Simulation summary

When a nanosheet of MgSn$_{7}$O$_{8}$ (space group Amm2, orthorhombic) (1 layer) is calculated with r2SCAN+D3(BJ) (remark: doubtful), the electron affinity is 2.35 eV.
When the (10$\bar{1}$0) surface plane of Pb$_{4}$S$_{2}$SeTe (space group R$\bar{3}$m, rhombohedral) (3.7 Å film) is calculated with DFT (r2SCAN), the electron affinity is 3.72 eV.
When a neutral vacant selenium site ($\mathrm{Va_{Se}}$) (next to 3 Bi) in a sheet of BiAsSe$_{3}$ (45-atom cell) is calculated with SCAN+rVV10 (remark: doubtful), the electron affinity is 4.89 eV.
When the (110) surface plane of LaYCrN$_{4}$ (space group P2$_{1}$/m, monoclinic) (7.6 Å film) is calculated with DFT (r2SCAN), the electron affinity is 2.33 eV.